First-principles data

compound & case & functional & remark & result \\
\hline
AlH$_{2}$Br* → AlH$_{2}$* + Br* on Mo(110) & - & RPBE//rev-vdW-DF2 & only an estimate, as no saddle converged & reaction barrier measured from the adsorbed reactant 0.49 eV; transition-state energy referenced to the vapor-phase reactant -2.10 eV \\
CCC(CH$_{3}$)CO* → CCC(CH$_{2}$)CO* + H* on Ru(10-15) & - & RPBE//rev-vdW-DF2 & - & reaction barrier measured from the adsorbed reactant 1.09 eV \\
formation of RhCl* and CO* from RhCl(CO)* on the (111) facet of Rh already carrying 6.0 CO* per nm² & 1.01 nm² cell & rev-vdW-DF2 & this method missed its lab check on clean surfaces' barriers; only an estimate, as no saddle converged & reaction barrier measured from the adsorbed reactant 0.81 eV; transition-state destabilisation relative to the clean surface, both energies referenced to the gas (positive = less stable) 0.70 eV \\